Computed values

With optB86b-vdW, we obtain for CaPtGe [P21/c, No. 14] a density of electronic states g(E) within roughly 0.4 eV on either side of the Fermi level of 0.287 states/eV per atom.
With HSE, we obtain for a neutral Cr-on-Hf antisite (site 2 of 2) in HfMo2CrN4 [Pm] (32-atom cell) a total spin magnetic moment of the cell of 0.445 μ_B and a largest local spin magnetic moment μ_spin of 2.579 μ_B.
Calculations on a substitutional Si impurity at the Ga site (site 1 of 2) in InGa2Al2Sb5 [Cm, No. 8] (1 in 6) with HSE yield a calculated largest eigenvalue gap in the neighborhood of the Fermi level of 0.890 eV and a calculated energy of the lowest unoccupied state relative to the highest occupied state of 0.000 eV.
With AM05, we obtain for Mo substituting for Ti in ilmenite NiTiO3 [R-3] (1 in 8) (remark: not the ground state; doubtful) a calculated energy of the lowest unoccupied state relative to the highest occupied state of 0.034 eV.
With r²SCAN, we obtain for a substitutional Pb impurity at the Al site in ScIn2AlN4 [R3m, No. 160] (1 in 4) a substitution energy E_sub of 5.96 eV.
Calculations on LaRuIrAsP [C2221, No. 20] with MACE-MPA-0 (machine-learned potential) (remark: doubtful: it relaxed to a cell whose proportions differ from the given one's by over 8%) yield a compression modulus of 94 GPa.
With PET-OMat-S (machine-learned potential), we obtain for Sn substituting for As in Pt5NiAs [Pmmm] (1 in 4) a substitution energy E_sub of -0.08 eV.
With HSE, we obtain for the (110) surface plane of La2AuGe [P4/mmm, No. 123] (7.7 Å film) a calculated bandgap energy of 0.00 eV.
Calculations on La3In2Ga2 [C2/m, No. 12] with PET-OMat-S (machine-learned potential) yield an atomic volume of 29.0 Å3/atom.
With r²SCAN, we obtain for a neutral Y vacancy defect (site 3 of 3) in LaY5Al4 [P4/mmm, No. 123] (40-atom cell) a mean outward relaxation of the nearest neighbours around the defect of -0.470 Å and a largest atomic shift in the host crystal of 0.474 Å.
With r²SCAN, we obtain for Te substituting for Se (site 1 of 4) in Zn3SSe2 [Cm] (1 in 12) a substitution energy E_sub of 0.86 eV.
Calculations on Pb substituting for In in Ti2NbIn [Fm-3m] (1 in 8) with WC yield a density of electronic states g(E) within roughly 0.4 eV on either side of the Fermi level of 0.970 states/eV per atom.
Calculations on Ni5PdFe2 [I4/mmm, No. 139] with EAM (force field) yield a compression modulus of 149 GPa.
Calculations on Nb3Se12I [P4/mnc, No. 128] with PET-OMat-S (machine-learned potential) yield a Hill shear modulus of 7.28 GPa, an E_VRH of 18.42 GPa, an elastic stiffness c11 of 14.80 GPa, an elastic stiffness c12 of 9.36 GPa, an elastic stiffness c13 of 3.59 GPa and an elastic stiffness c33 of 73.13 GPa.
With r²SCAN, we obtain for a neutral Br-on-Cl antisite in Li2ClBr [P-4m2] (32-atom cell, from the pure elements) an E_f of 0.44 eV.
With r²SCAN, we obtain for the (11-20) surface plane of Si4C3Sn [R3m, No. 160] (5.0 Å film) a density of electronic states g(E) within roughly 0.2 eV on either side of the Fermi level of 0.209 states/eV per atom.